Computed values

NaPd$_{3}$ (space group Pm-3m) was studied in GGA-PBE, where its ΔH$_{f}$ equals 0.00 eV atom⁻¹.
LaEu$_{2}$NbO$_{6}$ (space group P2$_{1}$/c) was studied in r²SCAN, where its ΔH$_{f}$ equals -3.28 eV atom⁻¹.
In the lab, Li2BeF4 (hexagonal, R-3) shows a formation enthalpy of -2272.7 kJ/mol, or -3.365 eV/atom (298 K). Li$_{2}$BeF$_{4}$ (space group Fd-3m) was studied in GGA-PBEsol, where its ΔH$_{f}$ equals -3.08 eV atom⁻¹.
Within r2SCAN+rVV10, Y$_{8}$P$_{3}$I$_{8}$ (space group P2/m) is found to have a ΔH$_{f}$ of -1.61 eV atom⁻¹.